{"formula": "Sr2PdH4", "sg": "Pnma", "xc": "DFT-r2SCAN", "hole Fröhlich parameter αh": 1.81, "hole-polaron binding energy Eb [meV]": 81, "m* (hole polaron) [m0]": 1.2, "average longitudinal optical (LO) phonon energy [meV]": 44}
{"formula": "Ba8Sb4H2O", "sg": "No. 139", "xc": "r2SCAN and r2SCAN+rVV10", "remark": "has imaginary modes", "ion-clamped dielectric constant": 8.05, "index of refraction (n)": 2.84, "refractive index anisotropy (Δn)": 0.081, "sub-bandgap reflectance": 0.229, "αe [Å³ per formula unit]": 84.9, "maximum polar LO phonon wavenumber [1/cm]": 896}
{"formula": "Ca2V3O8", "sg": "No. 12", "case": "evaluated at temperature T = 600 K", "xc": "r2SCAN+U", "κL [W/mK]": 3.2, "isotopically pure lattice thermal conductivity [W/mK]": 3.2, "polycrystalline lattice thermal conductivity (100 nm grain size) [W/mK]": 2.7, "lattice contribution to the thermal diffusivity [mm²/s]": 1.0, "heat capacity at constant volume (Cv) [MJ/(m³ K)]": 3.18, "anharmonic phonon linewidth as a percentage of phonon frequency (weighted by heat capacity)": 7.6}
{"formula": "TlLuTe2", "sg": "R-3m", "case": "electrons", "xc": "r2SCAN + SOC", "remark": "The undoped crystal's own electrons and holes change the coefficient by 10 μV/K or more up to 10¹⁸ per cm³ at 600 K and up to 10¹⁹ at 900 K, and the second set's often at heavier doping and lower temperature too. Those values hang on the gap, and on giving electrons and holes the same relaxation time. r2SCAN usually makes a gap too narrow. HSE06 gives these bands a gap of 0.79 eV", "S at carrier concentration 1e+18 cm⁻³ and T = 600 K [μV K⁻¹]": -642, "S at carrier concentration 1e+19 cm⁻³ and T = 600 K [μV K⁻¹]": -480, "S at carrier concentration 1e+20 cm⁻³ and T = 600 K [μV K⁻¹]": -284, "S at carrier concentration 1e+21 cm⁻³ and T = 600 K [μV K⁻¹]": -105}
{"formula": "orthoferrite SmFeO3", "sg": "No. 62", "xc": "r2SCAN+U", "square root of the per-axis mean-square displacement (MSD) of Sm at 298 K [Å]": 0.068, "square root of the per-axis mean-square displacement (MSD) of Fe at 298 K [Å]": 0.062, "square root of the per-axis mean-square displacement (MSD) of O at 298 K [Å]": 0.076}
{"formula": "STAS (Sr3Al3TaSi2O14)", "case": "holes", "xc": "HSE06 + SOC", "(PF/τ)_max (300 K) [×10¹⁰ W/(m K² s)]": 16, "(PF/τ)_max (600 K) [×10¹⁰ W/(m K² s)]": 14, "(PF/τ)_max (900 K) [×10¹⁰ W/(m K² s)]": 15}
{"formula": "tetradymite-type Sb2Te2Se", "case": "holes", "xc": "r2SCAN + SOC", "remark": "The undoped crystal's own electrons and holes change the coefficient by 10 μV/K or more up to 10¹⁸ per cm³ at 300 K, up to 10¹⁹ at 600 K and up to 10²⁰ at 900 K, and the second set's often at heavier doping and lower temperature too. Those values hang on the gap, and on giving electrons and holes the same relaxation time. r2SCAN usually makes a gap too narrow. HSE06 gives these bands a gap of 0.03 eV", "S at carrier concentration 1e+18 cm⁻³ and T = 300 K [μV K⁻¹]": 198, "S at carrier concentration 1e+19 cm⁻³ and T = 300 K [μV K⁻¹]": 124, "S at carrier concentration 1e+20 cm⁻³ and T = 300 K [μV K⁻¹]": 127, "S at carrier concentration 1e+21 cm⁻³ and T = 300 K [μV K⁻¹]": 36}
{"formula": "YN", "sg": "P63/mmc", "case": "holes", "xc": "r2SCAN + SOC", "S at carrier concentration 1e+18 cm⁻³ and T = 900 K [μV K⁻¹]": 590, "S at carrier concentration 1e+19 cm⁻³ and T = 900 K [μV K⁻¹]": 400, "S at carrier concentration 1e+20 cm⁻³ and T = 900 K [μV K⁻¹]": 220, "S at carrier concentration 1e+21 cm⁻³ and T = 900 K [μV K⁻¹]": 107}